With r2SCAN, we obtain for Mn3AlO6 (Pna21) a formation enthalpy of -2.34 eV atom⁻¹.

In the lab, MnFe2O4 (Fd-3m) shows a formation enthalpy of -293.5 kcal/mol (spinel, 298 K, galvanic cell EMF). With HSE06, we obtain for jacobsite (manganese ferrite) a formation enthalpy of -1.85 eV atom⁻¹.

With PBE, we obtain for Ba2AuBi (Fm-3m) a formation enthalpy of -0.90 eV atom⁻¹.

With r2SCAN, we obtain for rhombohedral ZnSr2F6 (R-3) an atomic volume of 14.1 Å³/atom.

Experimentally, CuAlS2 (I-42d) has a density of 3.47 g/cm³ (chalcopyrite). Calculations on chalcopyrite copper aluminum disulfide (I-42d) with r2SCAN yield a theoretical density of 3.50 g cm⁻³, an energy above the convex hull of competing phases of -62 meV/atom and an E_coh of 4.32 eV atom⁻¹.

With r²SCAN+rVV10, we obtain for PbGeS3 (P21/c) an atomic volume of 24.9 Å³/atom.

With r2SCAN, we obtain for trigonal Co2FeTi3 (P-3m1) a maximum local moment m_max of 1.46 μB, a μ_0M_s of 0.27 T, an absolute value of the spin polarization at EF of 63 % and a magnetic energy difference ΔE = E_other − EFM (lowest-energy other order) of 70 meV per magnetic atom.

With harmonic phonons (r²SCAN+rVV10, with PBE+U's Born charges), we obtain for CsCoO2 (Cmcm) a min ω_opt(Γ) (r2SCAN, < 0 if imaginary) of 58 1/cm, a highest Γ-point phonon frequency without LO-TO splitting (r2SCAN) of 695 1/cm, a lowest phonon frequency at cell-doubling wave vectors from r2SCAN (negative values denote imaginary modes) of 30 1/cm, a r2SCAN imaginary soft-mode frequency (most negative value, 0 if none) of 0 1/cm, a maximum phonon frequency (r2SCAN) of 745 1/cm and an average phonon frequency (r2SCAN) of 299 1/cm.